Computed values

HSE06+D3(BJ) predicts that C₁₄H₆Br₂O₂ (P1̄) (pressure: 4 GPa) has a calculated band gap Eg of 1.91 eV.

r²SCAN gives Ga2AlB2As5 (Cm) (-1% biaxial strain in the (010) plane) a calculated band gap Eg of 0.79 eV.

BEEF-vdW gives VFe₅Al₂ (R3̄m) (remark: doubtful) a calculated band gap Eg of 0.00 eV.

WC gives ZrPdSi (P6̄2m) a calculated band gap Eg of 0.00 eV.

LDA predicts that LaCuGa (P6₃/mmc) has a calculated band gap Eg of 0.00 eV.

r²SCAN gives CoNiAl₄O₈ (F4̄3m) (remark: not the ground state) a calculated band gap Eg of 0.00 eV.

MS-B86bl gives MnIrCoAl (P4/nmm) ([001] axis strained by +2.4%, remaining dimensions unchanged) a calculated band gap Eg of 0.00 eV.

r²SCAN predicts that CoMo11 (Immm) has a calculated band gap Eg of 0.00 eV.